First-principles data

AgCu3Sr4Ba4Sb4 [P-43m] was studied in r2SCAN+rVV10 (remark: doubtful: it includes the strain energy of another functional's geometry), where its mixing enthalpy with respect to F-43m BaSrAgSb and F-43m BaSrCuSb equals 0.410 meV atom⁻¹.